DFT results

Formula, Space group, Case, Theory, Remark, ²⁷Al Fermi contact coupling A_iso [MHz], Axial part b of the aluminum-27 hyperfine interaction (A∥ = A_iso + 2b) [MHz]
alpha-alumina, -, "substitutional Cu impurity at the Al site, charge -1, spin 1/2, about C1 symmetry, nucleus: Al with 6 O at 1.84 to 1.98 Å, 3.54 Å from the atom with the most spin", PBEsol on HSE06 geometries, the isotropic part lacks core polarization, 3.82, 0.93
aluminum nitride (AlN), -, "substitutional As impurity at the N site, charge +3, spin 1/2, about C1 symmetry, nucleus: Al with 4 N at 1.87 to 1.97 Å, 3.13 Å from the atom with the most spin", r²SCAN on HSE06 geometries, the isotropic part lacks core polarization, 10.7, 1.24
alpha-quartz silica, No. 154, "defect pair of a substitutional Al impurity at the Si site and a substitutional Ge impurity at the Si site, charge 0, spin 1/2, about C1 symmetry, nucleus: Al with 4 O at 1.69 to 1.84 Å, part of the defect, 1.84 Å from the atom with the most spin", HSE06 hybrid DFT, "HSE06, which gave the structure, may spread the hole too far; the isotropic part lacks core polarization", -24.3, 0.79
HfZrO4, Pc, "Al on Zr's site, polar orthorhombic phase, Hf and Zr in alternate (001) planes, charge 0, spin 1/2, about C1 symmetry, nucleus: Al with 6 O at 1.92 to 2.00 Å, part of the defect, 1.97 Å from the atom with the most spin", r²SCAN on HSE06 geometries, "a lower, rearranged state exists; the isotropic part lacks core polarization", -24.1, 0.76